First-principles data

Q: What does DFT-r2SCAN give for Ti₅VCrBi (space group Pmm2)?
A: The shear modulus of elasticity is 57 GPa and the Young's modulus of elasticity is 144 GPa.

Q: What does DFT-r2SCAN give for a D8m V₅Si₃(1 0 0) slab?
A: The work function Φ is 3.56 eV.

Q: What does DFT-r2SCAN give for Ag2MgO2 (space group P21212)?
A: The mass per unit volume is 6.34 g/cm^3, the energy relative to competing phases is 92 meV per atom and the cohesive energy per atom is 3.81 eV atom⁻¹.

Task: estimate the DFT-r2SCAN result for a Co₆NiPt(2 1 1) slab (space group Fm3̄m).
Answer: γ_surf 2.41 J/m^2

Task: estimate the r2SCAN+U result for CrTiO₄ (space group I4₁/a).
Answer: highest magnetic moment on any atom 1.82 Bohr magnetons, saturation magnetic polarisation Js 0.39 T, abs((N_↑ − N_↓)/(N_↑ + N_↓)) at EF 100 % and E(lowest non-FM order) − E(FM) 7 meV per magnetic atom

Task: estimate the DFT-r2SCAN result for a Cs₂AuBi(1 1 1) slab (space group Cmcm).
Answer: γ_surf 0.19 J/m^2

Task: estimate the DFT-r2SCAN result for Mg6Pb2Si (space group Immm).
Answer: shear modulus of elasticity 37 GPa and Young's modulus of elasticity 88 GPa

Q: What does r2SCAN+rVV10 give for Fe₂ZrS₇ (space group Pmn2₁)?
A: The formation enthalpy is -0.87 eV atom⁻¹.

Task: estimate the DFT-r2SCAN result for NaBa3Co4N4 (space group Pma2).
Answer: formation enthalpy -0.40 eV atom⁻¹

Q: What does B3LYP give for Ca₃DyAlTi₃O₁₂ (space group Pc)?
A: The mass per unit volume is 4.83 g/cm^3 and the energy relative to competing phases is 31 meV per atom.

Q: What does DFT-r2SCAN give for Bi₃RhZrIr₃O₁₄ (space group C2)?
A: The calculated bandgap energy is 0.00 eV.

Q: What does DFT-r2SCAN give for Li₂MgCdHfO₅ (space group C2)?
A: The mass per unit volume is 6.41 g/cm^3, the energy relative to competing phases is 60 meV per atom and the cohesive energy per atom is 5.24 eV atom⁻¹.